LaSe2F (space group Cm) | r2SCAN meta-GGA | electron DOS mass m_de: 0.47 mₑ | effective density of states for electrons at T = 300 K: 8e+18 cm^-3 | energy of the next conduction band above the lowest one: 1.39 eV | effective mass of a hole (m*_h): 0.69 mₑ | valence band DOS mass: 0.87 mₑ | N_v at 300 K: 2e+19 cm^-3